Task: estimate the HSE06 with spin–orbit coupling result for In0.25Ga0.75As0.75Sb0.25/Al0.5625Ga0.4375As0.25Sb0.75 on Al0.5625Ga0.4375As0.25Sb0.75(001).
Answer: electron barrier from In0.25Ga0.75As0.75Sb0.25 into Al0.5625Ga0.4375As0.25Sb0.75 0.968 eV, hole barrier from In0.25Ga0.75As0.75Sb0.25 into Al0.5625Ga0.4375As0.25Sb0.75 0.114 eV, calculated E_g(In0.25Ga0.75As0.75Sb0.25) 0.256 eV and calculated E_g(Al0.5625Ga0.4375As0.25Sb0.75) 1.34 eV

Experimentally, Ru on Ge has a Schottky barrier for electrons of 0.38 eV (300 K, n-type; average where reported values spread).
Task: estimate the r2SCAN with HSE06 band edges result for the Ge(100)/Ru interface.
Answer: Schottky barrier height for electrons 0.601 eV and Schottky barrier height for holes 0.0516 eV

Q: What does an optimally tuned hybrid with spin-orbit coupling give for orthorhombic Sr2Cd2SbAsF2 (space group #51)?
A: The calculated energy band gap is 1.71 eV.

Task: estimate the r2SCAN+rVV10 with HSE06 band edges result for Fm-3m Ag(100) on P4/nmm LaOBr(001) (remark: this method failed a lab check: a barrier's change between two metals on one substrate).
Answer: Schottky barrier height for electrons 1.08 eV and Schottky barrier height for holes 3.94 eV